## interstitial Ga near the interface of amorphous SiO2 on amorphous InGaZnO4 (model 2), 0.5 Å into the amorphous InGaZnO4 from interface 2, bonded to 5 O at charge +3, bonded to 1 In + 3 O at charge +1
HSE06 results
remark: one site in one model; one charge is only metastable; the glass itself may hold the carrier; includes a wider rearrangement of the stack; the defect moves or rebonds away from this site; not converged with the cell's size; its depth differs with its charge; this method missed its lab check
trap energy ET − EV for the +3/+1 transition, with respect to the a-InGaZnO4 valence band: 2.84 eV
EC − Et (+3/+1, a-InGaZnO4): -0.22 eV
trap energy ET − EV for the +3/+1 transition, with respect to the a-SiO2 valence band: 3.57 eV
EC − Et (+3/+1, a-SiO2): 3.90 eV